First-principles data

Compound & Symmetry & System & Method & Remark & Result \\
\hline
alpha-cristobalite SiO$_{2}$ (101) surface carrying 4.9 × 10¹⁴ single silanols/cm² & - & band of the symmetric C-H stretch of CH3 bonded to two Al (one mode per cell) at the reacting site after the step O-SiMe3* + Al2Me6 → O-Al2Me5* + SiMe4 (earlier: SiMe3(NMe2) binds at O-H and loses NMe2 as HNMe2), cell area 1.6 nm² & rev-vdW-DF2 & not checked against measurements; the product may have lower forms & per-cell infrared absorption intensity for light polarized normal to the surface 1.6 km/mol \\
N-doped Σ19(331)[1$\bar{1}$0] symmetric tilt GB of fcc Cu & - & one segregated atom for every 1.11 nm² of boundary & DFT-r2SCAN & this method missed its lab check & E$_{seg}$ at the most stable segregation site, relative to an interstitial site in bulk Cu (negative if bound) -0.70 eV \\
4H-SiC & P63mc & Sc on Si's site next to interstitial F, 4H polytype, charge -2, Cs symmetry, atom: the defect's F, with 3 Si, 1 Sc and 4 C as neighbours & DFT-r2SCAN & - & on-site IFC along the stiffest principal axis (rest of the lattice fixed) 16.8 eV/Å²; on-site force constant along the intermediate principal axis (all other atoms fixed) 16.6 eV/Å²; minimum principal value of the onsite force-constant tensor Φ$_{ii}$ (all other atoms clamped) 10.8 eV/Å² \\
cubic titanium(III) nitride (TiN) & No. 225 & migration of the Os interstitial & PBEsol on r2SCAN geometries & not checked against measurements & migration barrier in all three dimensions 0.94 eV; solution energy at the highest saddle point, relative to bulk Os 11.99 eV \\
amorphous Al$_{2}$O$_{3}$ bearing 7.2 OH groups per square nanometer & - & Hf atom (bonded to 4 O, and to 3 O of the surface) of intact adsorbed Hf(OiPr)4, at a coverage of 0.45/nm² & HSE06 ΔSCF on r2SCAN+rVV10 geometries & not checked against measurements; one small patch, and a learned potential made the glass; the surface is metastable, as it has a lower form; less sure for a transition metal in a compound & core-level Hf 4f7/2 binding-energy shift (relative to Hf bonded to 4 O in gaseous Hf(OiPr)4) 0.06 eV \\
pristine ($\bar{1}$11) facet of m-HfO$_{2}$ & - & surface Hf atom (bonded to 6 O, and to Cl of the adsorbate; 1.3 Å below the adsorbate-free surface's top heavy atom; one of 2 alike) beside intact adsorbed MoOCl4, at a coverage of 0.76/nm² & PBEsol ΔSCF on r2SCAN+rVV10 geometries & its lab check passed, but had no case like this; less sure for a transition metal in a compound & ΔBE(Hf 4f7/2) vs. the substrate peak 0.03 eV \\
Hf$_{0.75}$Zr$_{0.25}$O$_{2}$:Si (Pca2₁, Si on 3.12% of cation sites) & - & zero stress, single Hf$_{23}$Zr$_{8}$SiO$_{64}$ SQS, single domain, axis 1 ∥ long axis, axis 3 ∥ P (fluorite reference) & DFT-HSE06 & not checked against measurements & e$_{33}$ -1.56 C/m2; e$_{31}$ -2.35 C/m2; e$_{32}$ -1.51 C/m2; e$_{15}$ -0.54 C/m2; e$_{24}$ 0.69 C/m2 \\
the reaction cyclo[CCH2CH2CHCHCH2CH2CH]* → cyclo[CCCH2CH2CHCHCH2CH2]* + H* on Ir(100) & - & - & r2SCAN+rVV10//rev-vdW-DF2 & not checked against measurements & ΔE$_{rxn}$ (species adsorbed separately) -0.87 eV \\
aqueous [Pt(C2O4)(OH)(H2O)]⁻ & - & square planar, singlet, ligand bound by 2 carboxyl O; ligand, in any protonation state: oxalate & B3LYP-D4/C-PCM with no outer waters & - & d$_{min}$(Pt–O_carboxyl) 2.011 Å; maximum Pt–O(carboxyl) bond distance 2.059 Å; Pt–OH bond length 2.001 Å; Pt–OH₂ distance 2.074 Å \\
bilayer of GaSe-type Ga2SeTe (Se-Ga-Ga-Te from the bottom) on ZrSe2 sliding from AbC AccA to AbC BaaB stacking & - & site order bottom to top, uppercase = anion, coherently strained layers & r2SCAN+rVV10 & not checked against measurements & interlayer binding energy (in AbC AccA stacking) 15.83 meV/Å²; sliding barrier per unit cell out of AbC AccA stacking 21.05 meV per unit cell; area-normalized sliding barrier for sliding away from AbC AccA stacking 1.637 meV Å⁻²; ΔE$_{s}$ per unit cell, starting from AbC BaaB stacking 9.01 meV per unit cell \\
amorphous InGaZnO_x (In/Ga/Zn molar ratio 1/1/2) & - & Zn atom (neighbours O at 1.99, 2.00 and 2.01 Å; H at 1.60 Å; nearest metal Zn at 2.66 Å; 1.6 Å from the defect) at interstitial H (charge -1; as H on metal; nearest metals Zn at 1.6 Å, Zn at 1.9 Å, Ga at 2.5 Å, Zn at 2.6 Å and Ga at 3.0 Å) & LAK ΔSCF on r2SCAN geometries & not checked against measurements; a learned potential made the glass; usually not the lowest form at this charge; without the cell's charged background, about 0.2 eV higher per unit of positive charge & ΔBE(Zn 2p) relative to the Zn mean in the defect-free film -0.01 eV \\
adsorbate-free Pd(111) & - & surface Pd atom (bonded to 9 Pd, and to O of the adsorbate; level with the adsorbate-free surface's top heavy atom) beside intact adsorbed hexafluoroacetylacetone (enol), at a coverage of 0.95/nm² & PBEsol ΔSCF on r2SCAN+rVV10 geometries & its lab check passed, but had no case like this & Pd 3d5/2 BE (vs. E$_{F}$, one-point calibration to experiment) 335.11 eV; ΔBE(Pd 3d5/2) vs. the substrate peak 0.02 eV \\